Calculated properties

- tetragonal PbZr$_{0.5}$Ti$_{0.5}$O$_{3}$(001) film (space group P4mm) between two short-circuited VO$_{2}$-terminated SrVO$_{3}$(001) electrodes, 17 cation planes thick, ending in PbO, ordered alloy, cubic perovskite SrVO3 strained to fit the film, abrupt single-domain model: r²SCAN+rVV10 (remark: not checked against measurements; a band edge is near the Fermi level in r2SCAN+rVV10, so carriers may spill into the film) P$_{⊥}$(mid-film)/P$_{⊥}$(bulk) 89 %
- zero-bias junction of w-Al$_{0.67}$Sc$_{0.33}$N(0001) with Ti-terminated TiN(111) on both sides, 8 cation planes thick, ordered alloy with zigzag chains of the rarer cation, rock-salt TiN strained to fit the film, single domain, with 1/3 N added for each outermost cation at its top interface, polarized away from the top interface: r²SCAN+rVV10 (remark: not checked against measurements; the electrode is strained by up to 5.6%; an interface reacted; carriers spilled into the film in r2SCAN+rVV10, so barriers and fields reflect a pinned band edge, not the interface) P$_{⊥}$(mid-film)/P$_{⊥}$(bulk) 110 %
- Mo/o-Hf$_{0.5}$Zr$_{0.5}$O$_{2}$/Mo stack in short circuit ((001)-oriented Pca2_1 film, (110)-oriented metal), 8 cation planes thick, ordered alloy, bcc Mo strained to fit the film, abrupt single-domain model, polarization counted from cubic fluorite, with 1 O added for each outermost cation at its top interface, polarized toward the top interface: r²SCAN+rVV10 (remark: not checked against measurements) P$_{⊥}$(mid-film)/P$_{⊥}$(bulk) 99 %
- parallel-plate capacitor of wurtzite-type Al$_{0.67}$Sc$_{0.33}$N(0001) with both Mo(110) plates grounded, 8-cation-plane alloy film, zigzag-chain minority-cation order, Mo (bcc) strained to match, abrupt contacts, single-domain state: r²SCAN+rVV10 (remark: not checked against measurements) P$_{⊥}$(mid-film)/P$_{⊥}$(bulk) 103 %
- tetragonal BaTiO$_{3}$(001) film (space group P4mm) between two short-circuited SrO-terminated SrRuO$_{3}$(001) electrodes, t$_{FE}$ = 21 cation layers, TiO$_{2}$-terminated, cubic perovskite SrRuO$_{3}$ strained to the FE lattice, sharp interfaces, single domain: r²SCAN+rVV10 (remark: not checked against measurements) P$_{⊥}$(mid-film)/P$_{⊥}$(bulk) 73 %
- shorted ferroelectric capacitor of (001)-oriented ZrO$_{2}$ (space group Pca2_1) with NiO$_{2}$-terminated LaNiO$_{3}$(001) electrodes, 8 cation planes thick, cubic perovskite LaNiO3 strained to fit the film, abrupt single-domain model, polarization counted from cubic fluorite: r²SCAN+rVV10 (remark: not checked against measurements; the electrode is strained by up to 5.7%; an electrode reconstructed; carriers spilled into the film in r2SCAN+rVV10, so barriers and fields reflect a pinned band edge, not the interface) P$_{⊥}$(mid-film)/P$_{⊥}$(bulk) 95 %
- parallel-plate capacitor of wurtzite-type Al$_{0.67}$Sc$_{0.33}$N(0001) with both Al(111) plates grounded, 12 cation layers, ordered zigzag chains of the minority cation, mismatch taken up by straining the fcc Al, abrupt interfaces, no domain walls: r²SCAN+rVV10 (remark: not checked against measurements; an electrode reconstructed) P$_{⊥}$(mid-film)/P$_{⊥}$(bulk) 101 %
- Pca2_1 Hf$_{0.5}$Zr$_{0.5}$O$_{2}$(111) ferroelectric capacitor with N-terminated VN(111) electrodes under short-circuit boundary conditions, abrupt monodomain MFM stack, ordered alloy of 6 cation layers, rs-VN strained to the ferroelectric's lattice, P with respect to cubic fluorite: r²SCAN+rVV10 (remark: not checked against measurements; the electrode is strained by up to 6.9%; an electrode reconstructed) P$_{⊥}$(mid-film)/P$_{⊥}$(bulk) 92 %
- a shorted capacitor of tetragonal (P4mm) BaTiO3 (001) between O-ended RuO2(110) electrodes, 11 cation planes thick, ending in BaO, rutile RuO2 strained to fit the film, single domain: r²SCAN+rVV10 (remark: not checked against measurements; an interface reacted) P$_{⊥}$(mid-film)/P$_{⊥}$(bulk) 69 %
- ferroelectric t-PbTiO$_{3}$(001) (P4mm) between (001)-oriented aluminum plates with no voltage across them, 17 cation planes thick, ending in PbO, fcc Al strained to fit the film, abrupt single-domain model: r²SCAN+rVV10 (remark: not checked against measurements; a band edge is near the Fermi level in r2SCAN+rVV10, so carriers may spill into the film) P$_{⊥}$(mid-film)/P$_{⊥}$(bulk) 96 %
- wurtzite AlN(0001) capacitor with shorted MoSi$_{2}$(110) electrodes, 8 cation planes thick, tetragonal MoSi2 strained to fit the film, abrupt single-domain model: r²SCAN+rVV10 (remark: not checked against measurements; an electrode reconstructed) P$_{⊥}$(mid-film)/P$_{⊥}$(bulk) 100 %
- a shorted capacitor of polar (Pca21) Hf0.5Zr0.5O2 (001) between W(110) electrodes, 8 cation planes thick, ordered alloy, at +2% biaxial strain, bcc W strained to fit the film, abrupt single-domain model, polarization counted from cubic fluorite: r²SCAN+rVV10 (remark: not checked against measurements) P$_{⊥}$(mid-film)/P$_{⊥}$(bulk) 114 %
- zero-bias junction of w-AlN(0001) with Ti-terminated TiN(111) on both sides, single-domain film of 10 cation layers, sharp interfaces, rocksalt TiN electrodes strained to the film lattice: r²SCAN+rVV10 (remark: not checked against measurements) P$_{⊥}$(mid-film)/P$_{⊥}$(bulk) 101 %
- BaTiO$_{3}$(001) thin-film capacitor (polar tetragonal P4mm phase) with Co-terminated CoAl(001) electrodes at zero bias (short circuit), 16 cation planes thick, ending in TiO2 below and BaO above, CsCl-type CoAl strained to fit the film, abrupt single-domain model, polarized toward the top interface: r²SCAN+rVV10 (remark: not checked against measurements; carriers spilled into the film in r2SCAN+rVV10, so barriers and fields reflect a pinned band edge, not the interface) P$_{⊥}$(mid-film)/P$_{⊥}$(bulk) 74 %
- a shorted capacitor of polar (Pca21) ZrO2 (001) between Zr(0001) electrodes, 8 cation planes thick, hcp Zr strained to fit the film, abrupt single-domain model, polarization counted from cubic fluorite: r²SCAN+rVV10 (remark: not checked against measurements; the electrode is strained by up to 6.2%; an electrode reconstructed) P$_{⊥}$(mid-film)/P$_{⊥}$(bulk) 99 %
- parallel-plate capacitor of wurtzite-type Al$_{0.67}$Sc$_{0.33}$N(0001) with both Pt(111) plates grounded, 6 cation layers, ordered zigzag chains of the minority cation, mismatch taken up by straining the fcc Pt, abrupt interfaces, no domain walls: r²SCAN+rVV10 (remark: not checked against measurements; the film is so thin that its interfaces distort its middle) P$_{⊥}$(mid-film)/P$_{⊥}$(bulk) 103 %
- ferroelectric t-PbZr$_{0.5}$Ti$_{0.5}$O$_{3}$(001) (P4mm) between (001)-oriented platinum plates with no voltage across them, 17 cation planes thick, ending in PbO, ordered alloy, fcc Pt strained to fit the film, abrupt single-domain model: r²SCAN+rVV10 (remark: not checked against measurements) P$_{⊥}$(mid-film)/P$_{⊥}$(bulk) 97 %
- tetragonal PbZr$_{0.5}$Ti$_{0.5}$O$_{3}$(001) film (space group P4mm) between two short-circuited SrO-terminated SrRuO$_{3}$(001) electrodes, 17 cation planes thick, ending in (Zr,Ti)O2, ordered alloy, cubic perovskite SrRuO3 strained to fit the film, abrupt single-domain model: r²SCAN+rVV10 (remark: not checked against measurements; a band edge is near the Fermi level in r2SCAN+rVV10, so carriers may spill into the film) P$_{⊥}$(mid-film)/P$_{⊥}$(bulk) 80 %
- ferroelectric t-BaTiO$_{3}$(001) (P4mm) between (001)-oriented chromium plates with no voltage across them, 16 cation planes thick, ending in TiO2 below and BaO above, bcc Cr strained to fit the film, single domain, polarized away from the top interface: r²SCAN+rVV10 (remark: not checked against measurements; an interface reacted; carriers spilled into the film in r2SCAN+rVV10, so barriers and fields reflect a pinned band edge, not the interface) P$_{⊥}$(mid-film)/P$_{⊥}$(bulk) 107 %
- a shorted capacitor of polar (Pca21) Hf0.5Zr0.5O2 (111) between Rh(111) electrodes, 8 cation planes thick, ordered alloy, fcc Rh strained to fit the film, abrupt single-domain model, polarization counted from cubic fluorite: r²SCAN+rVV10 (remark: not checked against measurements) P$_{⊥}$(mid-film)/P$_{⊥}$(bulk) 104 %
- a shorted capacitor of polar (Pca21) HfO2 (001) between N-ended VN(111) electrodes, 8 cation planes thick, rock-salt VN strained to fit the film, abrupt single-domain model, polarization counted from cubic fluorite: r²SCAN+rVV10 (remark: not checked against measurements; an electrode reconstructed) P$_{⊥}$(mid-film)/P$_{⊥}$(bulk) 132 %
- ferroelectric t-KNbO$_{3}$(001) (P4mm) between (001)-oriented platinum plates with no voltage across them, 17 cation planes thick, ending in NbO2, fcc Pt strained to fit the film, abrupt single-domain model: r²SCAN+rVV10 (remark: not checked against measurements; carriers spilled into the film in r2SCAN+rVV10, so barriers and fields reflect a pinned band edge, not the interface) P$_{⊥}$(mid-film)/P$_{⊥}$(bulk) 80 %
- a shorted capacitor of wurtzite Ga0.67Sc0.33N (0001) between N-ended NbN(111) electrodes, 8 cation planes thick, ordered alloy with zigzag chains of the rarer cation, rock-salt NbN strained to fit the film, abrupt single-domain model: r²SCAN+rVV10 (remark: not checked against measurements; the electrode is strained by up to 6.2%; an electrode reconstructed) P$_{⊥}$(mid-film)/P$_{⊥}$(bulk) 99 %
- short-circuited IrO$_{2}$(100)/Pca2_1-HfO$_{2}$(001)/IrO$_{2}$(100) heterostructure with each electrode terminated by its O plane, 8 cation planes thick, rutile IrO2 strained to fit the film, abrupt single-domain model, polarization counted from cubic fluorite: r²SCAN+rVV10 (remark: not checked against measurements; the electrode is strained by up to 5.1%; the film became distorted at an interface) P$_{⊥}$(mid-film)/P$_{⊥}$(bulk) 64 %
- Ru/o-Hf$_{0.5}$Zr$_{0.5}$O$_{2}$/Ru stack in short circuit ((111)-oriented Pca2_1 film, (0001)-oriented metal), 6 cation planes thick, ordered alloy, hcp Ru strained to fit the film, abrupt single-domain model, polarization counted from cubic fluorite, with 1/2 O added and 1/2 H added for each outermost cation at its top interface, polarized away from the top interface: r²SCAN+rVV10 (remark: not checked against measurements) P$_{⊥}$(mid-film)/P$_{⊥}$(bulk) 89 %
- ferroelectric t-PbZr$_{0.5}$Ti$_{0.5}$O$_{3}$(001) (P4mm) between (001)-oriented silver plates with no voltage across them, 17 cation planes thick, ending in PbO, ordered alloy, fcc Ag strained to fit the film, single domain: r²SCAN+rVV10 (remark: not checked against measurements; an interface reacted) P$_{⊥}$(mid-film)/P$_{⊥}$(bulk) 98 %
- a shorted capacitor of wurtzite ZnO (0001) between Ir(111) electrodes, 8 cation planes thick, fcc Ir strained to fit the film, abrupt single-domain model: r²SCAN+rVV10 (remark: not checked against measurements; carriers spilled into the film in r2SCAN+rVV10, so barriers and fields reflect a pinned band edge, not the interface) P$_{⊥}$(mid-film)/P$_{⊥}$(bulk) 103 %
- a shorted capacitor of wurtzite Al0.75Sc0.25N (0001) between B-ended TiB2(0001) electrodes, 8 cation planes thick, ordered alloy with zigzag chains of the rarer cation, AlB2-type TiB2 strained to fit the film, abrupt single-domain model: r²SCAN+rVV10 (remark: not checked against measurements; the electrode is strained by up to 6.8%) P$_{⊥}$(mid-film)/P$_{⊥}$(bulk) 105 %
- Pca2_1 Hf$_{0.5}$Zr$_{0.5}$O$_{2}$(001) ferroelectric capacitor with Si-terminated CoSi$_{2}$(001) electrodes under short-circuit boundary conditions, monodomain ordered-alloy film 8 cation layers thick, fluorite-type CoSi$_{2}$ strained into registry with it, atomically sharp interfaces, cubic fluorite taken as zero polarization: r²SCAN+rVV10 (remark: not checked against measurements; the electrode is strained by up to 5.1%) P$_{⊥}$(mid-film)/P$_{⊥}$(bulk) 101 %
- ferroelectric t-PbTiO$_{3}$(001) (P4mm) between (001)-oriented platinum plates with no voltage across them, 9 cation planes thick, ending in TiO2, fcc Pt strained to fit the film, abrupt single-domain model: r²SCAN+rVV10 (remark: not checked against measurements; the film is so thin that its interfaces distort its middle; a band edge is near the Fermi level in r2SCAN+rVV10, so carriers may spill into the film) P$_{⊥}$(mid-film)/P$_{⊥}$(bulk) 80 %
- Ti/o-Hf$_{0.5}$Zr$_{0.5}$O$_{2}$/Ti stack in short circuit ((111)-oriented Pca2_1 film, (0001)-oriented metal), 6-cation-layer ordered-alloy film, hcp Ti coherently strained to it, single domain, atomically abrupt interfaces, cubic fluorite as the polarization reference: r²SCAN+rVV10 (remark: not checked against measurements; the electrode is strained by up to 7.9%; an electrode reconstructed) P$_{⊥}$(mid-film)/P$_{⊥}$(bulk) 106 %
- a shorted capacitor of polar (Pca21) HfO2 (001) between Mo(110) electrodes, 8 cation planes thick, bcc Mo strained to fit the film, abrupt single-domain model, polarization counted from cubic fluorite: r²SCAN+rVV10 (remark: not checked against measurements) P$_{⊥}$(mid-film)/P$_{⊥}$(bulk) 105 %